Formula	Theory	log10(contact resistivity in ohm-cm²)
wide sample 5 of the contact of amorphous Ti0.50Si0.50 on silicon with Si replaced by P at plane 4, site 7 (4 Si neighbours)	a tunnelling model on HSE06 + SOC	-9.36
boron impurity occupying silicon site 1 in plane 4, surrounded by 4 Si, at an amorphous Co0.50Si0.50 contact on silicon (sample 3)	a tunnelling model on HSE06 + SOC	-9.40
S dopant occupying Si site 1 in plane 1 of an amorphous Ti0.50Si0.50 contact to Si (2 Ti and 4 Si nearest neighbors, sample 1)	a tunnelling model on r2SCAN (VASP, relaxed)	-9.38
B-for-Si substitution in layer 1 of wide a-Ti0.50Si0.50/Si interface sample 6 (site 5, NN: 1 Ti + 4 Si)	a tunnelling model on HSE06 + SOC	-8.71
Al replacing Ge in layer 3 at an amorphous Ti0.33(Si,Ge)0.67 contact to Si0.5Ge0.5 (sample 4, site 4, nearest neighbours: 1 Ti, 1 Ge, 3 Si)	a tunnelling model on HSE06 (VASP, unrelaxed)	-9.17
indium impurity occupying silicon site 1 in plane 4, surrounded by 4 Si, at an amorphous Ti0.33Si0.67 contact on silicon (sample 2)	a tunnelling model on HSE06 + SOC	-9.23
sample 15 of the Ga-doped a-Ti0.50Si0.50/Si contact (dopant on Si site 6 of the film, coordination shell of 7 Ti)	a tunnelling model on r2SCAN (our DFT code, on VASP's structure)	-8.95
a-Ti0.33(Si,Ge)0.67/Si0.5Ge0.5 (contact sample 3, dopant: P on Ge, plane 2, site 3, NN: 1 Ge, 3 Si)	a tunnelling model on r2SCAN (our DFT code, on VASP's structure)	-9.50
Sb dopant occupying void site 2, surrounded by 2 Ti and 7 Si atoms, in the film of amorphous-Ti0.50Si0.50-on-Si contact sample 10	a tunnelling model on r2SCAN (VASP, relaxed, spin orbit: False)	-9.38
C for Si in plane 3 (site 1, with 4 Si as neighbours) at a contact of amorphous Ni0.50Si0.50 on Si, sample 1	a tunnelling model on r2SCAN (VASP, relaxed)	-9.05
substitutional gallium impurity at the a-Ti0.33(Si,Ge)0.67-on-Si0.5Ge0.5 contact (sample 2, atomic plane 4, Si site 1, first shell of 1 Ge and 3 Si)	a tunnelling model on r2SCAN (VASP, unrelaxed)	-9.45
substitutional arsenic impurity at the a-Ti0.62(Si,Ge)0.38-on-Si0.5Ge0.5 contact (sample 1, atomic plane 3, Si site 2, first shell of 2 Ge and 2 Si)	a tunnelling model on r2SCAN (VASP, unrelaxed)	-9.40
Ga for Si in plane 4 (site 1, with 4 Si as neighbours) at a contact of amorphous Zr0.50Si0.50 on Si, sample 1	a tunnelling model on HSE06 + SOC	-9.32
arsenic impurity occupying silicon site 2 in plane 4, surrounded by 4 Si, at an amorphous Ti0.50Si0.50 contact on silicon (sample 11)	a tunnelling model on HSE06 + SOC	-9.41
substitutional Sn on Si site 1 (3 Ti, 2 Ge and 1 Si neighbors) in plane 1 of the amorphous Ti0.62(Si,Ge)0.38/Si0.5Ge0.5 interface (sample 3)	a tunnelling model on HSE06 (VASP, unrelaxed)	-8.63
substitutional Se on Si site 3, coordinated by 6 Ti and 1 Si, on the film side of the interface between Si and amorphous Ti0.50Si0.50 (wide sample 8)	a tunnelling model on r2SCAN (VASP, relaxed)	-9.13
In in place of Ge in the film of an a-Ti0.50(Si,Ge)0.50-on-Si0.5Ge0.5 contact (site 17 of wide sample 3, coordination 5 Ti + 1 Ge + 3 Si)	a tunnelling model on HSE06 (VASP, unrelaxed)	-8.79
substitutional sulfur impurity at the a-Ti0.50(Si,Ge)0.50-on-Si0.5Ge0.5 contact (sample 11, atomic plane 2, Si site 1, first shell of 3 Ge and 1 Si)	a tunnelling model on r2SCAN (our DFT code, unrelaxed)	-9.43
aluminum impurity occupying silicon site 4 in plane 4, surrounded by 4 Si, at an amorphous Ti0.50Si0.50 contact on silicon (sample 9)	a tunnelling model on HSE06 + SOC	-9.03
arsenic impurity occupying germanium site 1 in plane 3, surrounded by 4 Ge, at an amorphous Ti0.50Ge0.50 contact on germanium (sample 2)	a tunnelling model on r2SCAN (our DFT code, on VASP's structure)	-9.56
Sb dopant occupying Si site 1 in plane 1 of an amorphous Pt0.50Si0.50 contact to Si (2 Pt and 2 Si nearest neighbors, sample 2)	a tunnelling model on HSE06 + SOC	-8.58
substitutional B on Si site 1 (1 Ti, 1 Ge and 3 Si neighbors) in plane 1 of the amorphous Ti0.50(Si,Ge)0.50/Si0.5Ge0.5 interface (sample 18)	a tunnelling model on HSE06 + SOC	-9.00
a-Ti0.50(Si,Ge)0.50/Si0.5Ge0.5 (contact sample 8, dopant: Sb on Ge, plane 4, site 3, NN: 1 Ge, 3 Si)	a tunnelling model on r2SCAN (VASP, relaxed, spin orbit: False)	-9.48
antimony impurity occupying silicon site 1 in plane 1, surrounded by 4 Si, at an amorphous Ni0.50Si0.50 contact on silicon (sample 3)	a tunnelling model on r2SCAN (VASP, relaxed)	-9.14